DFT results

Crystal & Space group & Functional & Intrinsic resistivity at 300 K [micro-ohm cm] \\
\hline
tetragonal Ta$_{4}$CuGe & I422, no. 97 & PBEsol + SOC & 42.0 \\
tetragonal DyMgSn & I4/mmm, no. 139 & DFT-r2SCAN & 25.0 \\
DyAuIn & P-62m & DFT-r2SCAN & 40.0 \\
C15 NaAu$_{2}$ & - & PBEsol + SOC & 9.2 \\
orthorhombic Sr$_{4}$Rh & Cmce, no. 64 & DFT-r2SCAN & 22.0 \\
orthorhombic YCd$_{3}$ & Cmcm, no. 63 & DFT-r2SCAN & 19.0 \\
tetragonal SrPdSn$_{3}$ & I4mm, no. 107 & DFT-r2SCAN & 24.0 \\
PrB2C2 & P4/mbm & DFT-r2SCAN & 16.0 \\